Compound	Theory	Remark	Result	expt.
4H-SiC grown at T = 1900 °C with anion share 1 and doped with Al to 10^19.1 cm^-3	VASP (PBEsol with hybrid band edges)	in holes, at the solubility limit	log10 of the doping limit in cm⁻³ 17.52	-
CdI2-type manganese iodide	r2SCAN+rVV10	-	mass per unit volume 5.12 g/cm³; formation energy ΔEcp relative to the most competing phases -313 meV per atom; energy of cohesion 2.94 eV per atom	density = 5.01 g/cm³ (CdI2 type, from X-ray lattice parameters, X-ray diffraction), cohesive energy = 2.64 eV per atom (heats of formation)